{"compound": "IrSi in contact with AlGaAs2 (110)", "method": "r²SCAN", "energy per unit interface area [J/m^2]": 1.35}
{"compound": "Ir in contact with InP (001)", "method": "r²SCAN", "energy per unit interface area [J/m^2]": 0.400}
{"compound": "Rh2Ge on Si(001)", "method": "r²SCAN", "energy per unit interface area [J/m^2]": -0.627}
{"compound": "TaC in contact with GaAs (110)", "method": "r²SCAN", "energy per unit interface area [J/m^2]": 1.19}